Computed values

one-shot HSE06 on r2SCAN+rVV10 orbitals and geometries run on a free-standing (001) film of 6 cation layers cut from monoclinic (P21/c) HfO2, 2×1 cell, bare, doped with 2 Sc for Hf and 1 O vacancy per 53 Å² cell, dopants in the outermost cation layer (remark: not checked against measurements) finished: solution energy (taking up bixbyite Sc2O3 and giving off monoclinic HfO2) = -0.102 eV per Sc
PBEsol on r2SCAN+rVV10 geometries run on freestanding (110)-oriented rutile GeO2 (P42/mnm) film 6 cation layers thick, (2×1) surface supercell, unpassivated, 2 Sc_Ge + 1 V_O per 36 Å², dopants in the top cation layer (remark: not checked against measurements) finished: solution energy (taking up bixbyite Sc2O3 and giving off rutile GeO2) = 0.206 eV per Sc, change on doping in the vacuum-level step (face near the dopants minus far face) = -0.88 eV
r2SCAN on r2SCAN+rVV10 geometries run on a free-standing (10-10) film of 6 cation layers cut from wurtzite (P63mc) GaN, 2×1 cell, bare, doped with 1 Sc for Ga per 33 Å² cell, dopants in the second cation layer (remark: not checked against measurements) finished: solution energy (taking up rock-salt ScN and giving off wurtzite GaN) = 0.982 eV per Sc, change on doping in the vacuum-level step (face near the dopants minus far face) = -0.22 eV
PBEsol on r2SCAN+rVV10 geometries run on freestanding Hf0.5Zr0.5O2 membrane with (100) faces and 6 cation layers, derived from the polar oIII polymorph (Pca2_1), P along the c axis, layer-ordered Hf/Zr with one cation species per plane, (1×2) in-plane cell, bare surfaces, 2 Sc on Hf sites and 1 O vacancy per 51 Å², dopants at the film centre (remark: not checked against measurements; the doped film is only metastable; includes a rearrangement of a face) finished: solution energy (taking up bixbyite Sc2O3 and giving off monoclinic HfO2) = 0.511 eV per Sc